ZnIr3 (space group I4/mmm, No. 139), Ag dopant on a Zn site, 1 in 8
functional: r2SCAN
substitution energy E_sub: 1.85 eV

Rb2SnBrCl5 (space group I4mm)
functional: HSE06
calculated energy band gap: 3.63 eV

LuRa2SbO6 (space group Fm-3m, No. 225), neutral interstitial Lu, 30-atom cell
functional: r2SCAN
remark: doubtful: the moment doesn't fit the electron count, so bands are partly filled on this k-mesh
total spin magnetic moment of the cell: 1.5 μB
largest atomic spin magnetic moment: 0.116 μB

NbZr3Se8 (space group R-3m, No. 166), sheet, 2 layers
functional: LDA
density of electronic states g(E) within roughly 0.2 eV on either side of the Fermi level: 0.384 states/eV per atom

Cr2ScRbO8 (space group C2/m, No. 12), neutral interstitial Cr, 36-atom cell
functional: evGW@r²SCAN
remark: doubtful
calculated largest eigenvalue gap in the neighborhood of the Fermi level: 2.688 eV

GeSiCSn (space group Pm, No. 6), neutral Sn monovacancy (site 2 of 2), 32-atom cell
functional: r2SCAN
density of electronic states g(E) within roughly 0.4 eV on either side of the Fermi level: 0.220 states/eV per atom

CuGaSiSe4 (space group I-4), neutral Li interstitial, 35-atom cell, from the pure elements
functional: PBEsol
formation energy: -0.22 eV

SnCs2Cl4Br2 (space group I4/mmm, No. 139)
functional: PET-MAD-S 1.6 (machine-learned potential)
Hill-averaged shear modulus GH: 6.17 GPa
Young's modulus (Voigt–Reuss–Hill average): 15.70 GPa
single-crystal elastic constant C11: 20.69 GPa
single-crystal elastic constant C12: 5.26 GPa
single-crystal elastic constant C13: 9.05 GPa
single-crystal elastic constant C33: 15.82 GPa

TiSc2O5 (space group Cmcm, No. 63)
functional: HSE06
calculated lowest direct bandgap: 5.095 eV

tungsten hemiboride (space group I4/mcm, No. 140), Re dopant on a W site, 1 in 16
functional: PBEsol
density of electronic states g(E) within roughly 0.4 eV on either side of the Fermi level: 0.552 states/eV per atom

InAg2Mg8 (space group Imm2, No. 44)
functional: HSE06
density of electronic states g(E) within roughly 0.4 eV on either side of the Fermi level: 0.289 states/eV per atom

Ga3Cd3V (space group R-3m, No. 166)
functional: PBEsol
V/N: 18.4 Å3/atom

Pb2Ag5O6 (space group P-31m, No. 162)
functional: MS-B86bl
density of electronic states g(E) within roughly 0.4 eV on either side of the Fermi level: 0.103 states/eV per atom

HgZn5Se3Te3 (space group Cm), Bi substituting for Te (site 2 of 3), 1 in 9
functional: HSE06
remark: doubtful
substitution energy E_sub: 2.42 eV

V10Ge7 (space group P-31m), neutral Ge interstitial, 34-atom cell
functional: HISS
density of electronic states g(E) within roughly 0.4 eV on either side of the Fermi level: 0.393 states/eV per atom

L12 Pt3V, Nb dopant on a vanadium site, 1 in 8
functional: HSE06
remark: doubtful: it includes the strain energy of another functional's geometry
substitution energy E_sub: -0.64 eV

In2BP3 (space group I-4m2, No. 119), Zn dopant on an In site, 1 in 10
functional: SevenNet-0 (machine-learned potential)
substitution energy E_sub: -0.72 eV

WTaZrHfSi2 (space group Pmn21, No. 31)
functional: MACE-MPA-0 (machine-learned potential)
heat of formation: -0.69 eV per atom

AlIrTa (space group P-62m, No. 189), neutral Ta-on-Al antisite defect, 27-atom cell, from the pure elements
functional: PBEsol
formation energy: 1.54 eV

CaRuO3 (space group P6322), Na substituting for Ca, 1 in 6
functional: SevenNet-l3i5 (machine-learned potential)
substitution energy E_sub: 3.25 eV

Ti2TaSi4Ge2 (space group C2)
functional: PET-OMAD-S (machine-learned potential)
polycrystalline shear wave velocity: 3.893 km/s
Debye temperature ΘD from the average sound velocity: 525.5 K

CsAgTeS3 (space group P21/c)
functional: HSE06
remark: doubtful: it includes the strain energy of another functional's geometry
heat of formation: -0.48 eV per atom

Ba2SnBi2 (space group Cmc21), (100) surface, 9.4 Å film
functional: LDA
calculated energy band gap: 0.46 eV

Zn3Hf3N (space group Fd-3m, No. 227), Al dopant on a Zn site (12-fold site), 1 in 12
functional: AM05
density of electronic states g(E) within roughly 0.4 eV on either side of the Fermi level: 0.579 states/eV per atom

Zn3La2Ca (space group P4/mmm, No. 123), neutral Ca monovacancy, 24-atom cell
functional: r²SCAN+SOC
density of electronic states g(E) within roughly 0.4 eV on either side of the Fermi level: 0.788 states/eV per atom

TaHfK2O6 (space group Fm-3m, No. 225)
functional: r²SCAN+D3(BJ)-ATM
density of electronic states g(E) within roughly 0.4 eV on either side of the Fermi level: 0.489 states/eV per atom

Ir2MgO6 (001) (space group P42/mnm, No. 136), 13.9 Å film
functional: LDA
density of electronic states g(E) within roughly 0.2 eV on either side of the Fermi level: 0.578 states/eV per atom

ordered Ge0.125Si0.875 (space group Pmn21, No. 31)
functional: HLE17
calculated largest eigenvalue gap in the neighborhood of the Fermi level: 1.440 eV
calculated electronic gap between occupied and empty levels: 1.440 eV

Hf2Al2Ti2C5 (space group R-3m, No. 166), neutral Ti monovacancy, 33-atom cell
functional: vdW-DF
density of electronic states g(E) within roughly 0.4 eV on either side of the Fermi level: 0.189 states/eV per atom

Sr3GaO (space group Pm-3m)
functional: HSE12
density of electronic states g(E) within roughly 0.4 eV on either side of the Fermi level: 0.554 states/eV per atom
single-crystal elastic constant C11: 36.71 GPa
single-crystal elastic constant C12: 45.87 GPa
single-crystal elastic constant C44: 35.94 GPa

Cu2Ge3O8 (100) (space group C2/m, No. 12), 9.6 Å film
functional: MACE-MPA-0 (machine-learned potential)
remark: not the ground state
surface energy: 0.43 J m⁻²

TaGa8Te7 (space group P-3m1, No. 164), far pair
functional: SCAN
density of electronic states g(E) within roughly 0.4 eV on either side of the Fermi level: 0.229 states/eV per atom